- orthorhombic Cs2Ru4As3P (Amm2): SevenNet-0 (machine-learned potential) incompressibility 39 GPa
- triclinic MgGa2SeSTe2 (P1): MACE-MPA-0 (machine-learned potential) incompressibility 32 GPa
- rhombohedral ScNi3PtAu (R3m): PBEsol incompressibility 192 GPa
- Cs2KRbCa4Bi4 (I4mm): HSE06 incompressibility 17 GPa
- tetragonal CoNi2Al2 (I4/mmm): PBEsol incompressibility 191 GPa
- rhombohedral Ba2NiZn (R3m): SevenNet-0 (machine-learned potential) incompressibility 15 GPa
- trigonal Zr2Pd4ZnAl (P-3m1): PBEsol incompressibility 160 GPa
- monoclinic CaLaPdAg (Pm): r2SCAN incompressibility 54 GPa
- monoclinic SrRuSi2 (P2_1/m): PET-OMAD-S (machine-learned potential) incompressibility 102 GPa
- Fe6Pt5Ni (Immm): PET-OMat-S (machine-learned potential) incompressibility 182 GPa
- tetragonal Ga4NbVP2O16 (I-4): PET-OMAD-S (machine-learned potential) incompressibility 15 GPa
- monoclinic Fr6H2BrF3 (Cm): PET-MAD-S 1.6 (machine-learned potential) incompressibility 16 GPa